Computed values

[PBE0-D3(BJ)/SMD//B3LYP-D4 with no outer waters] aqueous conversion of [HgBr(H2O)4]⁺ (distorted square pyramidal, singlet) to [HgBr(H2O)3]⁺ (tetrahedral, singlet), balanced with H2O(l) (remark: not checked against measurements): ΔG°(25 °C) = 0.1 kJ mol⁻¹
[ωB97M-V/SMD//B3LYP-D4 with no outer waters] aqueous conversion of [Bi(NH2OH)2(H2O)6]³⁺ (distorted dodecahedral, singlet, ligand bound by 2 O on N, protonated at amine N ×2) to [Bi(NH2OH)2(H2O)4]³⁺ (octahedral, singlet, ligand bound by 2 O on N, protonated at amine N ×2), balanced by liquid water; ligand, in any protonation state: hydroxylamine (remark: not checked against measurements): ΔG°(25 °C) = -1.8 kJ mol⁻¹
[PBE0-D3(BJ)/SMD//B3LYP-D4 with no outer waters] aqueous conversion of [Cr(C2H4NO2)(OH)(H2O)3]⁺ (octahedral, quartet, ligand bound by 1 amine N and 1 carboxyl O) to [Cr(C2H5NO2)(OH)2(H2O)3]⁺ (octahedral, quartet, ligand bound by 1 carboxyl O, protonated at amine N), balanced by liquid water; ligand, in any protonation state: glycinate (remark: not checked against measurements): ΔG°(25 °C) = 30.6 kJ mol⁻¹
[ωB97M-V/SMD//B3LYP-D4 with no outer waters] aqueous conversion of [Ti(C4H4O6)(H2O)4]⁺ (octahedral, doublet, ligand bound by 1 alcohol O and 1 carboxyl O, protonated at alcohol O and carboxyl O) to [Ti(C4H5O6)(OH)(H2O)4]⁺ (octahedral, doublet, ligand bound by 1 carboxyl O, protonated at alcohol O ×2 and carboxyl O), balanced by liquid water; ligand, in any protonation state: L-tartrate (remark: not checked against measurements): ΔG°(25 °C) = 23.4 kJ mol⁻¹
[r2SCAN-D4/SMD//B3LYP-D4 with no outer waters] aqueous conversion of [Mn(C2H4NO2)2(H2O)2] (distorted octahedral, sextet, ligand bound by 2 amine N and 2 carboxyl O) to [Mn(C2H4NO2)2(H2O)] (trigonal bipyramidal, sextet, ligand bound by 2 amine N and 2 carboxyl O), balanced by liquid water; ligand, in any protonation state: glycinate (remark: not checked against measurements): ΔG°(25 °C) = 5.5 kJ mol⁻¹
[ωB97M-V/SMD//B3LYP-D4 with 12 explicit outer waters and a learned potential's vibrations] aqueous conversion of [Ba(C4H4O6)(H2O)6] (capped square antiprismatic, singlet, ligand bound by 2 alcohol OH and 1 carboxyl O, protonated at coordinated alcohol O ×2) to [Ba(C4H4O6)(H2O)6] (tricapped trigonal prismatic, singlet, ligand bound by 2 alcohol OH and 1 carboxyl O, protonated at coordinated alcohol O ×2), ligand, in any protonation state: L-tartrate (remark: not checked against measurements; unsure by about 10 kJ/mol): ΔG°(25 °C) = 2.0 kJ mol⁻¹
[ωB97M-V/SMD//B3LYP-D4 with no outer waters] aqueous conversion of [Sc(C3H2O4)(OH)(H2O)4] (pentagonal bipyramidal, singlet, ligand bound by 2 carboxyl O) to [Sc(C3H2O4)(OH)(H2O)3] (octahedral, singlet, ligand bound by 2 carboxyl O), balanced by liquid water; ligand, in any protonation state: malonate (remark: not checked against measurements): ΔG°(25 °C) = -10.6 kJ mol⁻¹
[PBE0-D3(BJ)/SMD//B3LYP-D4 with no outer waters] the aqueous conversion of [V(C2H4O2)(OH)(H2O)4]²⁺ (octahedral, triplet, ligand bound by 1 carboxyl O, protonated at carboxyl O) to [V(C2H3O2)(H2O)6]²⁺ (capped trigonal prismatic, triplet, ligand bound by 1 carboxyl O), balanced by liquid water; ligand, in any protonation state: acetate (remark: not checked against measurements): ΔG°(25 °C) = 44.7 kJ mol⁻¹
[PBE0-D3(BJ)/SMD//B3LYP-D4 with no outer waters] aqueous conversion of [Sn(C2H3N3)2(H2O)3]²⁺ (roughly square pyramidal, singlet, ligand bound by 2 ring N, protonated at ring N ×2) to [Sn(C2H3N3)2(H2O)]²⁺ (trigonal pyramidal, singlet, ligand bound by 2 ring N, protonated at ring N ×2), balanced by liquid water; ligand, in any protonation state: 1,2,4-triazole (remark: not checked against measurements): ΔG°(25 °C) = -2.9 kJ mol⁻¹
[r2SCAN-D4/SMD//B3LYP-D4 with no outer waters] aqueous conversion of [Mn(C2H7O7P2)(H2O)4]⁺ (octahedral, sextet, ligand bound by 2 phosphoryl O, protonated at alcohol O and phosphoryl O ×3) to [Mn(C2H7O7P2)(H2O)5]⁺ (octahedral, sextet, ligand bound by 1 phosphoryl O, protonated at alcohol O and phosphoryl O ×3), balanced by liquid water; ligand, in any protonation state: 1-hydroxyethane-1,1-diphosphonate (remark: not checked against measurements): ΔG°(25 °C) = 9.4 kJ mol⁻¹
[ωB97M-V/SMD//B3LYP-D4 with 12 explicit outer waters and a learned potential's vibrations] aqueous conversion of [Ti(C5H7O2)2(H2O)2]²⁺ (octahedral, singlet, ligand bound by 4 carbonyl O) to [Ti(C5H7O2)(C5H8O2)(OH)(H2O)2]²⁺ (capped octahedral, singlet, ligand bound by 4 carbonyl O, protonated at C), balanced by liquid water; ligand, in any protonation state: acetylacetonate (remark: not checked against measurements; unsure by about 10 kJ/mol): ΔG°(25 °C) = 35.0 kJ mol⁻¹
[r2SCAN-D4/SMD//B3LYP-D4 with no outer waters] aqueous conversion of [VO2(C2H4O2)2(H2O)2]⁺ (distorted octahedral, singlet, ligand bound by 2 carboxyl O, protonated at carboxyl O ×2) to [VO2(C2H4O2)2(H2O)]⁺ (trigonal bipyramidal, singlet, ligand bound by 2 carboxyl O, protonated at carboxyl O ×2), balanced by liquid water; ligand, in any protonation state: acetate (remark: not checked against measurements): ΔG°(25 °C) = 9.0 kJ mol⁻¹
[LC-ωPBE-D3(BJ)/SMD//B3LYP-D4 with no outer waters] aqueous conversion of [Ni(C10H13N2O8)]⁻ (distorted octahedral, triplet, ligand bound by 2 amine N and 4 carboxyl O, protonated at carboxyl O) to [Ni(C10H13N2O8)(H2O)]⁻ (octahedral, triplet, ligand bound by 2 amine N and 3 carboxyl O, protonated at carboxyl O), balanced by liquid water; ligand, in any protonation state: ethylenediaminetetraacetate (remark: not checked against measurements): ΔG°(25 °C) = 10.0 kJ mol⁻¹
[ωB97M-V/SMD//B3LYP-D4 with no outer waters] aqueous conversion of [Mo(C4H3O6)(OH)(H2O)2] (octahedral, triplet, ligand bound by 1 alcohol O and 2 carboxyl O, protonated at alcohol O) to [MoO(C4H4O6)(H2O)3] (octahedral, singlet, ligand bound by 1 alcohol O and 1 carboxyl O, protonated at alcohol O and carboxyl O), balanced by liquid water; ligand, in any protonation state: L-tartrate (remark: not checked against measurements): ΔG°(25 °C) = 17.4 kJ mol⁻¹
[ωB97M-V/SMD//B3LYP-D4 with no outer waters] aqueous conversion of [MoO(HPO4)(H2O)4] (distorted octahedral, singlet, ligand bound by 1 phosphoryl O, protonated at phosphoryl O) to [Mo(H2PO4)(OH)3(H2O)2] (octahedral, triplet, ligand bound by 1 phosphoryl O, protonated at phosphoryl O ×2), balanced by liquid water; ligand, in any protonation state: phosphate (remark: not checked against measurements): ΔG°(25 °C) = -5.6 kJ mol⁻¹
[ωB97M-V/SMD//B3LYP-D4 with no outer waters] aqueous conversion of [NbO(C2H3O2)(OH)2(H2O)2] (distorted octahedral, singlet, ligand bound by 1 carboxyl O) to [NbO(C2H3O2)(OH)2] (square pyramidal, singlet, ligand bound by 2 carboxyl O), balanced by liquid water; ligand, in any protonation state: acetate (remark: not checked against measurements): ΔG°(25 °C) = 4.4 kJ mol⁻¹
[LC-ωPBE-D3(BJ)/SMD//B3LYP-D4 with no outer waters] aqueous conversion of [Hg(NO3)2(H2O)4] (distorted octahedral, singlet, ligand bound by 2 O) to [Hg(NO3)2(H2O)2] (seesaw, singlet, ligand bound by 2 O), balanced by liquid water; ligand, in any protonation state: nitrate (remark: not checked against measurements): ΔG°(25 °C) = -24.3 kJ mol⁻¹
[LC-ωPBE-D3(BJ)/SMD//B3LYP-D4 with no outer waters] aqueous conversion of [Hf(C6H12NO3)(OH)(H2O)2] (capped octahedral, singlet, ligand bound by 3 alcohol O and 1 amine N) to [Hf(C6H13NO3)(OH)2] (octahedral, singlet, ligand bound by 2 alcohol O, 1 alcohol OH and 1 amine N, protonated at coordinated alcohol O), balanced by liquid water; ligand, in any protonation state: triethanolamine (remark: not checked against measurements): ΔG°(25 °C) = -5.4 kJ mol⁻¹
[PBE0-D3(BJ)/SMD//B3LYP-D4 with no outer waters] aqueous conversion of [Mo(H3SiO4)(OH)3(H2O)] (trigonal bipyramidal, triplet, ligand bound by 1 O, protonated at O ×3) to [MoO(H3SiO4)(OH)(H2O)3] (octahedral, singlet, ligand bound by 1 O, protonated at O ×3), balanced by liquid water; ligand, in any protonation state: silicate (remark: not checked against measurements): ΔG°(25 °C) = 59.5 kJ mol⁻¹
[r2SCAN-D4/SMD//B3LYP-D4 with no outer waters] aqueous conversion of [Cu(C4H5NO4)(H2O)2] (square pyramidal, doublet, ligand bound by 1 amine N and 2 carboxyl O) to [Cu(C4H5NO4)(H2O)4] (octahedral, doublet, ligand bound by 1 amine N and 1 carboxyl O), balanced by liquid water; ligand, in any protonation state: L-aspartate (remark: not checked against measurements): ΔG°(25 °C) = -0.9 kJ mol⁻¹
[PBE0-D3(BJ)/SMD//B3LYP-D4 with no outer waters] aqueous conversion of [InI2(H2O)4]⁺ (distorted octahedral, singlet) to [InI2(H2O)5]⁺ (pentagonal bipyramidal, singlet), balanced with H2O(l) (remark: not checked against measurements): ΔG°(25 °C) = 29.1 kJ mol⁻¹
[ωB97M-V/SMD//B3LYP-D4 with no outer waters] the aqueous conversion of [Ga(C3H4N2)2(OH)(H2O)3]²⁺ (octahedral, singlet, ligand bound by 2 ring N, protonated at ring N ×2) to [Ga(C3H4N2)2(OH)(H2O)2]²⁺ (trigonal bipyramidal, singlet, ligand bound by 2 ring N, protonated at ring N ×2), balanced by liquid water; ligand, in any protonation state: pyrazole (remark: not checked against measurements): ΔG°(25 °C) = 13.0 kJ mol⁻¹
[PBE0-D3(BJ)/SMD//B3LYP-D4 with no outer waters] aqueous conversion of [Y(C2O4)2(H2O)4]⁻ (dodecahedral, singlet, ligand bound by 4 carboxyl O) to [Y(C2O4)2(H2O)5]⁻ (capped square antiprismatic, singlet, ligand bound by 4 carboxyl O), balanced by liquid water; ligand, in any protonation state: oxalate (remark: not checked against measurements): ΔG°(25 °C) = 26.0 kJ mol⁻¹
[LC-ωPBE-D3(BJ)/SMD//B3LYP-D4 with no outer waters] the aqueous conversion of [Ce(H2PO4)2(H2O)7]²⁺ (tricapped trigonal prismatic, singlet, ligand bound by 2 phosphoryl O, protonated at phosphoryl O ×4) to [Ce(H2PO4)2(H2O)6]²⁺ (square antiprismatic, singlet, ligand bound by 2 phosphoryl O, protonated at phosphoryl O ×4), balanced by liquid water; ligand, in any protonation state: phosphate (remark: not checked against measurements): ΔG°(25 °C) = -16.2 kJ mol⁻¹